DFT results

compound & space group & system & theory & result \\
\hline
tetragonal ZnCs2F5 & P4/mmm & +2% biaxial strain in the (001) plane, other dimensions held & HSE06 & calculated band gap 0.00 eV \\
Ba2AuCu & Fm-3m & - & vdW-DF-cx & density of states within about 0.2 eV of the Fermi energy 0.887 states/eV per atom; shear modulus (VRH average) 19.84 GPa; Hill-averaged Young's modulus 51.21 GPa; elastic constant C11 64.54 GPa; elastic constant C12 28.83 GPa; elastic constant C44 21.29 GPa \\